First-principles data

crystal; case; theory; remark; result
w-AlN:Yb with Yb at 25% of cation sites; fully relaxed, one Al36Yb12N48 SQS, lowest unconstrained polarization switching pathway found for 48 f.u.; r²SCAN+rVV10; 4f levels left out; "volume per cation site at the transition state 23.94 Å3; saddle-point c/a ratio 1.573; theoretical bandgap (at the transition state) 3.45 eV"
Si,C-codoped wurtzite Al0.75Sc0.25N with 2.08% of the cation sites occupied by Si and 2.08% of the anion sites by C; zero stress, one Al35Sc12SiCN47 special quasirandom structure (SQS); r²SCAN+rVV10; -; "crystal volume per cation-sublattice site 22.43 Å3; lattice constant ratio (c/a) 1.551; mean u parameter 0.3912"
Al,Si-codoped t-HfO2 (P42/nmc) with 12.5% Al and 6.25% Si on the cation sublattice and 3.12% of O sites vacant for charge compensation; zero stress, one Hf26Al4Si2O62 special quasirandom structure (SQS); r²SCAN+rVV10; the tetragonal cell is distorted, and is tetragonal only on average; crystal volume per cation-sublattice site 32.38 Å3
non-polar orthorhombic (Pbcn) HfO2 with Sc on 6.25% of the cation sites, compensating vacancies on 1.56% of the O sites and uncompensated vacancies on 3.12% of the O sites; zero stress, one Hf30Sc2O61 special quasirandom structure (SQS); r²SCAN+rVV10; -; crystal volume per cation-sublattice site 36.02 Å3
wurtzite Zn0.67Mg0.33O with substitutional Li on 8.33% of cations, charge-compensated by O vacancies on 4.17% of the O sublattice; zero stress, one Zn28Mg16Li4O46 special quasirandom structure (SQS); r²SCAN+rVV10; -; "crystal volume per cation-sublattice site 23.54 Å3; lattice constant ratio (c/a) 1.582; mean u parameter 0.3891"
In,Nb-codoped polar orthorhombic HfO2 (Pca2₁) with 3.12% In and 3.12% Nb on the cation sites; 0 GPa, one Hf30InNbO64 quasirandom supercell, spatially uniform +P to −P switching, cross-plane oxygen motion through Pbcm; r²SCAN+rVV10; -; "volume per cation site at the transition state 32.29 Å3; theoretical bandgap (at the transition state) 3.76 eV"
Sc,Ta-codoped polar orthorhombic ZrO2 (Pca2₁) with 12.5% Sc and 12.5% Ta on the cation sites; fully relaxed, one Zr24Sc4Ta4O64 SQS, lowest unconstrained polarization switching pathway found for 32 f.u.; r²SCAN+rVV10; the saddle is unconfirmed; "volume per cation site at the transition state 33.21 Å3; theoretical bandgap (at the transition state) 4.07 eV"
Y,Ta-codoped polar orthorhombic HfO2 (Pca2₁) with 6.25% Y and 6.25% Ta on the cation sites; (001) film, biaxial strain ε = -2%, one quasi-random cation arrangement in a Hf28Y2Ta2O64 cell; r²SCAN+rVV10; -; "crystal volume per cation-sublattice site 32.42 Å3; mean polar displacement of the anions from their fluorite sites 0.298 Å; average biaxial film stress σf (compressive negative) -10.3 GPa"
layered hexagonal phase of GaN with a boron cation fraction of 4.17%, constrained to stay flat; epitaxial constraint: wurtzite-phase (0001), biaxial strain 0%, single quasirandom configuration, Ga46B2N48; r²SCAN+rVV10; -; "crystal volume per cation-sublattice site 22.13 Å3; lattice constant ratio (c/a) 1.634; average biaxial film stress σf (compressive negative) -15.9 GPa"
layered hexagonal (held flat) GaN with Hf on 18.8% of the cation sites and compensating vacancies on 6.25% of the cation sites; stress-free, one quasi-random Ga36Hf9N48 cell; r²SCAN+rVV10; -; "crystal volume per cation-sublattice site 23.05 Å3; lattice constant ratio (c/a) 1.371"
Gd-doped monoclinic HfO2 (P21/c) with Gd on 12.5% of cation sites and charge-compensating vacancies on 3.12% of O sites; Hf28Gd4O62 SQS supercell, one configuration, matched to the polar phase's (111) plane at +2% biaxial strain, own lowest-energy orientation; r²SCAN+rVV10; -; "crystal volume per cation-sublattice site 34.19 Å3; average biaxial film stress σf (compressive negative) -2.2 GPa"
polar orthorhombic (Pca21) Hf0.5Zr0.5O2 with Ge on 6.25% of the cation sites; (111) film, biaxial strain ε = +2%, one quasi-random cation arrangement in a Hf15Zr15Ge2O64 cell; r²SCAN+rVV10; -; "crystal volume per cation-sublattice site 34.12 Å3; mean polar displacement of the anions from their fluorite sites 0.207 Å; average biaxial film stress σf (compressive negative) 4.8 GPa"